Q: What does transition-state theory on PBEsol give for one Ti adatom at the A step of Ru(0001), the step with a square microfacet (remark: the same calculation in r2SCAN+rVV10 missed its lab check on barriers)?
A: The hop frequency per pathway for crossing the descending step at 25 °C is 56 s⁻¹, the hop frequency per pathway for crossing the descending step at 100 °C is 7900 s⁻¹, the hop frequency per pathway for crossing the descending step at 250 °C is 2.2e+06 s⁻¹ and the hop frequency per pathway for crossing the descending step at 400 °C is 5.2e+07 s⁻¹.

Q: What does transition-state theory on RPBE with PBEsol's prefactor give for a single Cu adatom at a B-type step on Cu(111) with Ru in every other edge site (remark: the same calculation in r2SCAN+rVV10 missed its lab check on barriers; the added element's arrangement is assumed)?
A: The hop frequency per pathway for crossing the descending step at 25 °C is 2e+08 s⁻¹, the hop frequency per pathway for crossing the descending step at 100 °C is 1.3e+09 s⁻¹, the hop frequency per pathway for crossing the descending step at 250 °C is 1.1e+10 s⁻¹ and the hop frequency per pathway for crossing the descending step at 400 °C is 3.5e+10 s⁻¹.

Q: What does transition-state theory on RPBE with PBEsol's prefactor give for a single Rh adatom at a B-type step on Rh(111) with W in every other edge site (remark: the same calculation in r2SCAN+rVV10 missed its lab check on barriers; the added element's arrangement is assumed)?
A: The hop frequency per pathway for crossing the descending step at 25 °C is 8.3e+07 s⁻¹, the hop frequency per pathway for crossing the descending step at 100 °C is 6.2e+08 s⁻¹, the hop frequency per pathway for crossing the descending step at 250 °C is 6.2e+09 s⁻¹ and the hop frequency per pathway for crossing the descending step at 400 °C is 2.2e+10 s⁻¹.

Task: estimate the transition-state theory on PBEsol with r2SCAN+rVV10's prefactor result for a single Mo adatom at a close-packed Mo(110) step with Zn occupying half of the edge sites in alternation (remark: the same calculation in r2SCAN+rVV10 missed its lab check on barriers; the adatom is metastable, as it's lower once it enters or rearranges the surface; the added element's arrangement is assumed).
Answer: hop frequency per pathway for crossing the descending step at 25 °C 3.6e-27 s⁻¹, hop frequency per pathway for crossing the descending step at 100 °C 2.8e-19 s⁻¹, hop frequency per pathway for crossing the descending step at 250 °C 2.8e-10 s⁻¹ and hop frequency per pathway for crossing the descending step at 400 °C 2.7e-05 s⁻¹